1. a-InGaZnO$_{4}$ cooled at a rate of 270 × 10¹² K/s, In atom (neighbours O at 2.07, 2.10, 2.15 and 2.29 Å; nearest metal Zn at 3.16 Å; 2.15 Å from the defect) with the most spin in its sphere at an O vacancy (charge +1; the missing O was bonded to 2 In and 1 Zn; nearest metals Zn at 1.9 Å, In at 2.2 Å, In at 2.5 Å, Zn at 2.8 Å and Zn at 3.1 Å): LAK on r2SCAN geometries (remark: a learned potential made the glass; this form is never the stable one in HSE06) local s spin magnetization inside the PAW sphere 0.103 electrons, p spin population ρ$_{p}$ inside the atom's PAW sphere 0.072 electrons, d-projected spin population within the atomic PAW sphere 0.003 electrons
2. amorphous indium gallium zinc oxide with an atomic ratio of In:Ga:Zn = 1:3:2, O atom (neighbours Ga at 1.92 Å (which has 3 O), Ga at 1.99 Å (4 O), Zn at 2.09 Å (5 O), In at 2.29 Å (5 O); 2.83 Å from the defect) at an O vacancy holding one H (charge 0; as H on metal; the missing O was bonded to 2 Ga and 1 Zn; nearest metals Ga at 1.7 Å, Zn at 1.9 Å, Ga at 1.9 Å, Ga at 2.9 Å and Zn at 3.5 Å): LAK on r2SCAN geometries (remark: a learned potential made the glass; this form is never the stable one in HSE06) local s spin magnetization inside the PAW sphere 0.004 electrons, p spin population ρ$_{p}$ inside the atom's PAW sphere 0.034 electrons
3. amorphous In-Ga-Zn oxide (In:Ga:Zn = 1:2:1), O atom (neighbours Ga at 1.91 Å (which has 4 O), Ga at 1.94 Å (4 O), In at 2.27 Å (6 O), In at 2.32 Å (5 O); 3.5 Å from the defect) at an O vacancy (charge +1; the missing O was bonded to 1 In, 1 Ga and 1 Zn; nearest metals Ga at 1.9 Å, Zn at 2.0 Å, In at 2.6 Å, In at 3.1 Å and Ga at 3.4 Å): r2SCAN (remark: a learned potential made the glass; this form is never the stable one in HSE06) local s spin magnetization inside the PAW sphere 0.008 electrons, p spin population ρ$_{p}$ inside the atom's PAW sphere 0.050 electrons
4. amorphous ternary oxide containing indium and gallium in a mole ratio of 1 to 5, In atom (neighbours O at 2.08, 2.10, 2.15, 2.23 and 2.25 Å; nearest metal Ga at 3.08 Å; 3.14 Å from the defect) at interstitial H (charge 0; as H on metal; nearest metals Ga at 2.2 Å, Ga at 2.9 Å, In at 3.1 Å, Ga at 3.3 Å and Ga at 3.3 Å): LAK on r2SCAN geometries (remark: a learned potential made the glass; the structure isn't a minimum in HSE06; this form is never the stable one in HSE06) local s spin magnetization inside the PAW sphere -0.001 electrons, p spin population ρ$_{p}$ inside the atom's PAW sphere -0.001 electrons, d-projected spin population within the atomic PAW sphere 0.000 electrons